Crystal  Space group  Case  Theory  Remark  Resistivity at 300 K [μΩ cm]  experiment
Y3NiAl3Ge2  P-62m  -  r²SCAN  -  47.3  -
tetragonal SrNiSnN  P4/nmm  -  PBEsol  -  40.1  -
hexagonal Nb2TiAlC2  P63mc  -  r²SCAN  -  26.8  -
hexagonal NiAu3  P63/mmc  -  PBEsol  -  4.6  -
hexagonal Hf4AsN2S  P-6m2  -  r²SCAN  -  37.6  -
orthorhombic Ti3Ga  Pmmn  -  PBEsol  -  72.4  -
tetragonal Zr6IrPd  I4/mmm  -  r²SCAN  -  58.0  -
LaTaGe  P4/nmm  -  PBEsol  -  41.8  -
hexagonal Ti6ZnSb2  P-62m  -  PBEsol  -  47.8  -
trigonal Ta2CO  P-3m1  -  r²SCAN  -  68.0  -
tetragonal Cu4Zn2Al  I4/mmm  -  PBEsol  -  6.5  -
rhombohedral Y2AsTe  R3m  -  r²SCAN  -  47.8  -
tetragonal PdAl5  I4/mcm  -  r²SCAN  -  16.6  -
orthorhombic HfTaGa  Ima2  -  r²SCAN  -  34.2  -
trigonal SrLuPt2Ga2  P-3m1  -  PBEsol  -  23.1  -
Mg2LuAg  F-43m  on the lattice of Mg2LaAg  PBEsol  -  26.0  -
rhombohedral Ca2Cu3Si  R-3m  -  r²SCAN  -  23.4  -
Ta3NbW2Ru2  Pmm2  -  r²SCAN  -  13.3  -
cubic Ta3Ni  Pm-3n  -  r²SCAN  -  63.0  -
tetragonal BaCa2Al  P4/mmm  lattice fixed to that of BaCa2Mg  PBEsol  -  64.7  -
tetragonal TaTiC2  P4/mmm  -  r²SCAN  -  15.0  -
CaZrTiPt2  I-4m2  -  r²SCAN  -  23.1  -
trigonal HfTaNbC3  P-3m1  -  PBEsol  -  23.1  -
trigonal Ta4NbMoC3  P3m1  -  PBEsol  -  17.8  -
tetragonal LaPtZnAl2  I4mm  -  r²SCAN  -  22.2  -
orthorhombic Ca2IrPtN2  Pmmm  -  r²SCAN  doubtful  4.6  -
hexagonal PtCd5  P-62m  lattice fixed to that of PtAg5  PBEsol  -  4.2  -
C54-TiSi2  -  +2% equibiaxial strain in (010), other strain components zero  PBEsol  -  12.6  unstrained TiSi2 (C54, Fddd): resistivity = 15 μΩ cm
hexagonal Zr3Rh2AuAl3  P-62m  -  PBEsol  -  36.3  -
orthorhombic Li3Ag  Cmmm  -  r²SCAN  -  12.1  -
orthorhombic Ir2Rh  Immm  -  PBEsol  -  6.0  -
orthorhombic HfTi2C  Cmmm  -  PBEsol  -  29.1  -